Calculated properties

## F-covered amorphous Al2O3 (7.2 F atoms/nm²), reaction Al* + F* + SiH4(g) → AlH* + SiH3F(g) at a top Al atom (originally bonded to 2 O and 2 F), 1.11 nm² surface cell
ωB97M-V//r2SCAN+rVV10 results
remark: not checked against measurements; one patch of a glass that a learned potential made; the surface is metastable, as it has a lower form
ligand uptake energy (negative = exothermic): 0.60 eV

## chlorinated (-111)-oriented slab of monoclinic HfO2 with 9.2 × 10¹⁴ chlorine atoms per cm², reaction HfBr3* + Cl* + HBr(g) → HfBr4* + HCl(g) at a top Hf atom (originally bonded to 4 O and 3 Cl), 1.31 nm² surface cell
rev-vdW-DF2//r2SCAN+rVV10 results
remark: not checked against measurements; includes the strain of a crowded layer; may include a rearrangement of the surface
ligand uptake energy (negative = exothermic): -0.06 eV